[ωB97M-V//r2SCAN+rVV10] Si(111) with one H bonded to every outermost Si atom, etch step (*Si)SiH(OH)2 + H2O(g) → *SiH + SiH(OH)3(g) (H2O breaking the last Si-Si back bond), 1.15 nm² surface cell (remark: not checked against measurements): adsorption energy before reaction (negative if bound) = -0.39 eV, reaction energy (from the separated reactants to the separated products) = -0.93 eV, reaction energy (from the separated reactants to the adsorbed products, before desorption) = -1.16 eV, desorption energy of the gaseous product = 0.23 eV
[RPBE//r2SCAN+rVV10] α-cristobalite SiO2(101) with 4.9 F per nm², etch step (*O)2SiF2 + HF(g) → (*O)SiF3 + *OH (HF breaking the Si-O back bond; once the site has reacted with 1 HF), 1.63 nm² cell (remark: not checked against measurements): adsorption energy before reaction (negative if bound) = 0.09 eV, reaction energy (from the separated reactants to the product) = 0.14 eV, reaction energy (from the separated reactants to the product, at the best site found) = -0.29 eV
[HSE06-D3(BJ)//r2SCAN+rVV10] Si0.5Ge0.5(100)-(2×1), with one Cl on each dimer atom, etch step (*Ge)(*Si)SiCl2 + Cl2(g) → (*Si)SiCl3 + *GeCl (Cl2 breaking the Si-Ge back bond; once the site has reacted with 1 Cl2), 1.22 nm² cell (remark: not checked against measurements; includes the strain of a crowded layer; one random arrangement of the alloy): adsorption energy before reaction (negative if bound) = -0.21 eV, reaction energy (from the separated reactants to the product) = -1.77 eV
[rev-vdW-DF2//r2SCAN+rVV10] m-HfO2(-111) fluorinated to 18.3 F per nm², ligand transfer F* + AlCl(CH3)2 → Cl* + AlF(CH3)2, which hands Cl to a top Hf atom (originally bonded to 5 F and 3 O; already with 1 Cl in place of as many F), 1.31 nm² surface cell (remark: not checked against measurements; the starting surface has a lower form; the surface is metastable, as it has a lower form): adsorption energy before reaction (negative if bound) = -1.15 eV, reaction energy (from the separated reactants to the adsorbed products, before desorption) = -0.57 eV